DFT results

| Compound | Symmetry | System | Functional | Remark | Result |
|---|---|---|---|---|---|
| amorphous HfO2 with 6.7 OH per nm² | - | reaction O-H* + Hf(OtBu)4 → O-Hf(OtBu)3* + tBuOH (Hf(OtBu)4 = tetrakis(tert-butoxo)hafnium) at a full inhibitor layer of aniline (bound by aniline + OH* → C6H6N* + H2O; 4.2 per nm²), 1.19 nm² cell, gas at 10 Pa | transition-state theory on optB88-vdW//r²SCAN+rVV10 | not checked against measurements; a surface atom is drawn up, over an unknown barrier; an unconfirmed saddle; one patch of a glass that a learned potential made; with estimated vibrations | log10 of the reverse rate constant in s⁻¹ (250 °C) 10.4; log10 of the reaction probability per collision (250 °C) -20.4 |
| first transition state in the aqueous cleavage of the Si-Si bond of SiH2(OH)-SiH3 (a cluster model of silicon) by OH⁻ | - | 3 further explicit waters, etchant at 1 mol/L, associative path; at this point: Si-O forms | ωB97M-V/SMD//B3LYP-D4 | - | Si-Si Wiberg bond order (bond to the leaving group) 0.96; intrinsic atomic orbital charge on the central Si 0.88 e; intrinsic atomic orbital charge on the leaving Si 0.34 e; Si-O Wiberg bond order (forming bond) 0.10 |
| 4H-SiC | P63mc | As on Si's site next to a vacancy of C, 4H polytype, charge 0, spin 1/2, on the hexagonal site of Si and the quasi-cubic site of C, about Cs symmetry, nucleus: Si with 3 C at 1.87 to 1.98 Å, 3.04 Å from the atom with the most spin, mean of 2 alike | HSE06 | the isotropic part lacks core polarization | isotropic ²⁹Si hyperfine coupling a -32.2 MHz; axial ²⁹Si hyperfine coupling b (A∥ = a + 2b) -5.73 MHz |
| bare Ru(0001) surface | - | reaction Ru(EtCp)2 → C14H17Ru* + H* (by C-H scission; Ru(EtCp)2 = bis(ethylcyclopentadienyl)ruthenium) at a full inhibitor layer of pyridine (bound by pyridine → pyridine*; 2.5 per nm²), less one molecule per cell,, surface cell area 1.57 nm², p = 10 Pa | transition-state theory on r²SCAN+rVV10 | not checked against measurements; assumes that the H is carried off; with estimated vibrations | log10 of the net rate per site in s⁻¹, ignoring competing reactions (150 °C) 0.6; log10 of the net rate per site in s⁻¹, ignoring competing reactions (250 °C) 0.3; log10 of the net rate per site in s⁻¹, ignoring competing reactions (350 °C) 0.0 |
| elemental tantalum (Ta) | Im3̄m | H interstitial migration, quantum tunnelling not included | r²SCAN + harmonic transition-state theory | this method missed its lab check on activation energies | ratio of deuterium's diffusivity to hydrogen's (100 °C) 0.66; ratio of deuterium's diffusivity to hydrogen's (400 °C) 0.71; ratio of deuterium's diffusivity to hydrogen's (800 °C) 0.71 |
| bare W(110) surface | - | one impact of a neutral 50 eV Ar atom, impact along the surface normal, target point offset 0.1 Å from the highest W, initial lateral distances 0.10 Å to top W and 1.48 Å to subsurface W (2.1 Å deep), substrate temperature 0 K, depths referenced to the highest host atom, positive inward | r²SCAN molecular dynamics | one trajectory, not a mean | kinetic energy of the projectile (at 27.1 fs) 17.56 eV; kinetic energy of the projectile (at 33.6 fs) 23.14 eV; kinetic energy of the projectile (at 39.7 fs) 23.73 eV; kinetic energy of the projectile (at 45.8 fs) 23.85 eV; kinetic energy of the projectile (at 51.8 fs) 23.85 eV |
| non-polar orthorhombic (Pbcn) HfO2 with Sc on 12.5% of the cation sites and compensating vacancies on 3.12% of the O sites | - | stress-free, one quasi-random Hf28Sc4O62 cell | r2SCAN | not checked against measurements | calculated band gap (counting any defect levels) 4.3 eV |
| polar orthorhombic (Pca21) ZrO2 with Ge on 6.25% of the cation sites | - | (111) film at 0% biaxial strain, one quasi-random Zr30Ge2O64 cell, single domain, axis 1 the long one and 3 along the polarization as counted from fluorite | r2SCAN | not checked against measurements | piezoelectric constant e33 -1.84 C/m²; piezoelectric constant e31 -2.56 C/m²; piezoelectric constant e32 -2.11 C/m²; piezoelectric constant e15 -0.48 C/m²; piezoelectric constant e24 0.98 C/m² |